Calculated properties

## a-InGaZnO4 (cooling rate 3 K/ps), Zn atom (bonded to 5 O; to 4 O without the defect; 2.85 Å from the defect) at interstitial H (charge -1; as a hydroxyl; nearest metals Ga at 2.4 Å, Ga at 2.5 Å, Zn at 2.5 Å, Ga at 2.6 Å and In at 2.7 Å)
r2SCAN meta-GGA results
remark: such values missed their lab check; a learned potential made the glass; metals trap two of the electrons, and in HSE06 such forms are almost never as stable as charge +1; includes a lasting rearrangement of the glass
quadrupole coupling C_Q of ⁶⁷Zn: 21.8 MHz
field-gradient asymmetry η: 0.54

## amorphous oxide of In and Zn in the atomic ratio 1:5, Zn atom (bonded to 4 O at 1.95 to 2.01 Å), defect-free, quenched sample 2
r2SCAN meta-GGA results
remark: such values missed their lab check; a learned potential made the glass; the sign means little, as η is near 1
quadrupole coupling C_Q of ⁶⁷Zn: -17.5 MHz
field-gradient asymmetry η: 0.90

## amorphous In-Ga-Zn oxide (In:Ga:Zn = 2:1:1), Zn atom (bonded to 5 O at 1.98 to 2.22 Å), defect-free, quenched sample 1
HSE06 on r²SCAN geometries results
remark: such values missed their lab check; a learned potential made the glass
quadrupole coupling C_Q of ⁶⁷Zn: 18.4 MHz

## a-In–Ga–Zn–O with cation ratio In:Ga:Zn = 1:3:6, Zn atom (bonded to 4 O; 2.57 Å from the defect) at interstitial H (charge -1; as a hydroxyl; nearest metals Zn at 2.4 Å, Zn at 2.4 Å, Zn at 2.6 Å, Zn at 2.7 Å and In at 2.7 Å)
r2SCAN meta-GGA results
remark: such values missed their lab check; a learned potential made the glass; it may ionize in a larger cell; metals trap two of the electrons, and in HSE06 such forms are almost never as stable as charge +1
quadrupole coupling C_Q of ⁶⁷Zn: 25.2 MHz
field-gradient asymmetry η: 0.01